Relaxed structures from a DFT study of Rh on Zr's site in ZrN (Fm-3m)

They can include metastable forms and reference structures, such as a clean host or a free molecule. Learned potentials proposed many of the starting structures, and made any amorphous part.

A periodic cell (N64RhZr63), relaxed in PBEsol:
128
Lattice="0 9.1045 9.1045 9.1045 0 9.1045 9.1045 9.1045 0" pbc="T T T"
Zr 6.889 9.096 2.238
Zr 9.112 11.319 2.238
N 2.276 2.268 2.278
N 4.545 4.558 2.279
N 6.836 6.828 2.278
N 9.138 9.071 2.412
N 4.546 2.271 4.548
N 2.277 4.558 4.547
N 6.833 4.557 4.548
N 4.546 6.827 4.547
Zr 6.828 6.837 4.55
N 9.108 6.831 4.548
N 6.832 9.104 4.531
N 11.377 9.1 4.548
N 9.104 11.376 4.531
Zr 11.372 11.381 4.55
Zr 4.551 0.004 4.551
Zr 4.555 4.549 4.557
Zr 9.099 4.553 4.551
Zr 4.567 9.107 4.568
Zr 9.097 9.112 4.628
Zr 6.833 11.375 4.551
Zr 9.101 13.642 4.568
N 6.805 2.299 6.806
N 9.103 4.529 6.822
N 4.546 4.557 6.835
Zr 6.825 4.576 6.826
Zr 11.381 4.563 6.834
N 2.276 6.828 6.838
Zr 4.548 6.838 6.83
N 6.832 6.841 6.834
Zr 9.112 6.821 6.834
N 11.38 6.828 6.831
Zr 13.645 6.827 6.834
N 4.53 9.104 6.834
Zr 6.825 9.095 6.825
Zr 11.387 9.096 6.833
N 13.679 9.105 6.823
Zr 4.549 11.374 6.835
N 6.833 11.376 6.835
Zr 9.114 11.383 6.825
N 11.367 11.376 6.834
Zr 13.632 11.383 6.827
Zr 6.834 13.659 6.835
N 9.105 13.679 6.834
Zr 11.371 13.66 6.83
Zr 2.237 9.096 6.89
N 9.106 9.102 6.865
Zr 9.112 15.972 6.891
Rh 8.7 0.399 8.706
N 9.132 2.428 9.134
N 6.821 4.529 9.105
N 11.384 4.532 9.105
Zr 4.55 4.554 9.101
Zr 9.09 4.606 9.091
N 4.546 6.831 9.11
Zr 6.831 6.82 9.113
N 9.111 6.842 9.113
Zr 11.381 6.827 9.112
N 13.677 6.825 9.105
N 2.41 9.071 9.139
Zr 4.627 9.111 9.099
N 6.864 9.103 9.107
Zr 9.107 9.101 9.109
N 11.367 9.097 9.113
Zr 13.602 9.119 9.091
N 15.779 9.077 9.134
Zr 2.238 11.321 9.113
N 9.106 11.345 9.107
N 4.53 11.376 9.106
Zr 6.823 11.385 9.115
Zr 11.388 11.377 9.113
N 13.68 11.387 9.105
Zr 15.935 11.378 9.112
Zr 4.567 13.641 9.103
Zr 9.097 13.582 9.099
N 6.832 13.679 9.106
N 11.377 13.662 9.11
N 9.138 15.798 9.139
Zr 6.888 15.971 9.113
Zr 11.349 15.964 9.119
Zr 9.118 15.965 11.35
N 9.103 4.532 11.386
Zr 6.833 4.563 11.383
Zr 11.376 4.552 11.378
N 6.83 6.829 11.382
Zr 9.111 6.829 11.382
N 11.387 6.822 11.389
Zr 13.657 6.832 11.378
N 4.545 9.101 11.379
Zr 6.833 9.097 11.389
N 9.111 9.097 11.368
Zr 11.38 9.098 11.382
N 13.676 9.105 11.386
Zr 4.548 11.379 11.373
N 6.832 11.376 11.369
Zr 9.112 11.376 11.389
N 11.38 11.379 11.382
Zr 13.645 11.376 11.383
N 15.933 11.379 11.371
Zr 6.829 13.66 11.373
N 9.108 13.663 11.379
Zr 11.385 13.659 11.388
N 13.658 13.655 11.382
N 11.384 15.929 11.385
Zr 13.654 15.928 11.388
Zr 11.348 18.195 11.35
Zr 6.831 6.826 13.647
Zr 9.089 9.119 13.603
Zr 6.824 11.384 13.634
Zr 11.382 11.377 13.647
N 9.103 6.824 13.678
Zr 11.377 6.831 13.659
N 6.821 9.105 13.681
N 11.384 9.105 13.678
N 9.103 11.387 13.682
N 13.658 11.374 13.659
N 11.381 13.655 13.66
Zr 13.659 13.653 13.661
N 15.939 13.655 13.659
Zr 11.387 15.926 13.656
N 13.658 15.932 13.66
N 9.132 9.077 15.782
Zr 9.111 11.376 15.937
N 11.369 11.38 15.934
N 13.658 13.655 15.94
N 15.933 15.943 15.934
Zr 15.936 18.202 15.936
